crystal, space group, case, method, result
InGaAl2Sb4, P-4m2, at 1 GPa, PET-OMAD-S+D3(BJ) (machine-learned potential), wavenumber of the lowest-lying optical phonon at the Brillouin zone centre (negative if imaginary) 37.47 cm-1; average κL at 300 K 9.948 W/m-K; in-plane (⊥ c) lattice thermal conductivity at 300 K 11.21 W/m-K; lattice thermal conductivity parallel to c (300 K) 7.430 W/m-K; mean κ_lat of the monoisotopic crystal at T = 300 K 10.03 W/m-K
AlTi2SiGe, Imm2, on the lattice of Hf2AlSiGe, PBEsol, wavenumber of the lowest-lying optical phonon at the Brillouin zone centre (negative if imaginary) 90.76 cm-1
HfZr3C2N2, Pmmm, -, PET-MAD-S 1.6 (machine-learned potential), wavenumber of the lowest-lying optical phonon at the Brillouin zone centre (negative if imaginary) 128.7 cm-1
CsLiO, P4/nmm, -, PBEsol, wavenumber of the lowest-lying optical phonon at the Brillouin zone centre (negative if imaginary) 38.86 cm-1; in-plane (⊥ c) lattice thermal conductivity at 300 K 5.666 W/m-K; average high-frequency dielectric constant 4.568; direction-averaged n(0) 2.137
W3NiB4, Cm, -, PBEsol, wavenumber of the lowest-lying optical phonon at the Brillouin zone centre (negative if imaginary) 81.63 cm-1
SrCaZnAs2, Cmc21, -0.8% biaxial strain in the (100) plane, HSE06, wavenumber of the lowest-lying optical phonon at the Brillouin zone centre (negative if imaginary) 78.15 cm-1
AlInPAs, Pmm2, on the lattice of InGaPAs, HSE06, wavenumber of the lowest-lying optical phonon at the Brillouin zone centre (negative if imaginary) 51.78 cm-1
In3AuAs2Te2, P-4m2, -, PBEsol, wavenumber of the lowest-lying optical phonon at the Brillouin zone centre (negative if imaginary) 19.46 cm-1
CaSrI4, P2/m, -2% biaxial strain in the (100) plane, rVV10, wavenumber of the lowest-lying optical phonon at the Brillouin zone centre (negative if imaginary) 40.12 cm-1
K2RbFrOCl2, I4mm, -, r²SCAN, wavenumber of the lowest-lying optical phonon at the Brillouin zone centre (negative if imaginary) 33.59 cm-1; average high-frequency dielectric constant 2.591; direction-averaged n(0) 1.610
SnInSb, P63mc, -2.4% uniaxial strain along [0001], r²SCAN, wavenumber of the lowest-lying optical phonon at the Brillouin zone centre (negative if imaginary) 47.63 cm-1
beta-GaS, -, +2.4% shear strain between [1-100] and [0001], HSE06+D3, wavenumber of the lowest-lying optical phonon at the Brillouin zone centre (negative if imaginary) 14.72 cm-1